First-principles data

HSE06 predicts that a substitutional vanadium dopant in diamond cubic Si (charge 0, spin 1/2, about D2d symmetry, nucleus: Si with 4 Si at 2.35 to 2.36 Å, 3.88 Å from the atom with the most spin, mean of 8 alike) (remark: the ground state is unsure; sensitive to the k-mesh) has a site spin magnetisation (Voronoi-cell integration) of -0.003 electrons, a site-projected net spin of s character (PAW sphere) of 0.001 electrons and an integrated d spin density inside the atomic PAW sphere of -0.001 electrons.